At the r²SCAN+rVV10 level, the reaction TiCl4 → TiCl3* + Cl* (dissociative adsorption) on clean anatase-TiO₂(101) (1.16 nm² cell) shows a surface-normal dipole change per cell (outward positive), from the surface before the step to the adsorbed products of -0.39 e Å. According to r²SCAN+rVV10, the etch step SF4(g) → F (on 1 Si) + SF3 (on 1 Ge) (SF4 breaking its S-F bond) on bare Si₀.₅Ge₀.₅(100) surface, buckled-dimer p(2×2) phase (1.22 nm² cell) (remark: one random arrangement of the alloy) has a change Δp in the outward component of the cell's electric dipole moment from the starting surface to the final state with products adsorbed of -0.29 e Å. According to r²SCAN+rVV10, the reaction O-H* + O-TiCl3* → (O)2TiCl2* + HCl (later ligand exchange; following O-H* + TiCl4 → O-TiCl3* + HCl; the grafted Ti is bonded to two O and one OH of the surface) on monoclinic HfO₂(001) hydroxylated to 7.6 bridging OH/nm² (1.06 nm² cell) has a change in outward dipole moment per cell from the pre-reaction to the post-reaction surface (any gaseous product removed) of 0.28 e Å. At the r²SCAN+rVV10 level, the etch step *Ga + *NH2 + HF(g) → *Ga-F + NH3(g) (HF turning NH2 into NH3; once the site has reacted with 1 HF) on GaN(101̄0) surface with one NH₂ on every surface Ga atom and one H on every surface N atom (0.99 nm² cell) (remark: the saddle covers only a later part of the step; the saddle may be that of another motion) shows a change in outward dipole moment per cell from the initial surface to the transition state of -0.47 e Å. According to r²SCAN+rVV10, the reaction GeH3SiH3(g) → GeH3* + SiH3* (dissociative adsorption) at the two atoms of one dimer (bare Si and bare Si) on otherwise H-covered Si(001)-2×1 (2.36 nm² cell) has a change in outward dipole moment per cell from the initial surface to the transition state of -0.02 e Å, a net charge on the reacting Ge atom from Hirshfeld population analysis of the transition state of 0.15 e and a surface-normal dipole change per cell (outward positive), from the surface before the step to the adsorbed products of 0.05 e Å. According to r²SCAN+rVV10, the etch step (*O)2SiF2 + HF(g) → (*O)SiF3 + *OH (HF breaking the Si-O back bond, with a neighbouring group of the surface as the proton's relay; once the site has reacted with 1 HF) on α-quartz SiO₂(101̄0) surface with 7.6 vicinal Si-OH groups per nm² (1.31 nm² cell) has a change Δp in the outward component of the cell's electric dipole moment from the starting surface to the final state with products adsorbed of 0.03 e Å. At the r²SCAN+rVV10 level, the etch step (*N)2(*NH)SiF + CF4(g) → (*N)2SiF2 + *NH(CF3) (CF4 breaking the Si-N back bond (to *NH)) on β-Si3N4(0001) with 6.0 F and 6.0 NH per nm² (1.50 nm² cell) shows a change Δp in the outward component of the cell's electric dipole moment from the starting surface to the final state with products adsorbed of -0.28 e Å. According to r²SCAN+rVV10, the etch step (*Ge)(*GeH)GeF2 → the surface without it + GeF2(g) (GeF2 leaving; once the site has reacted with 1 HF) on Ge(110), with one H on each top Ge atom (1.36 nm² cell) has a change in outward dipole moment per cell from the initial surface to the transition state of -0.29 e Å and a change in outward dipole moment per cell after the reaction step and removal of any gaseous product, relative to the surface before the step of 0.20 e Å.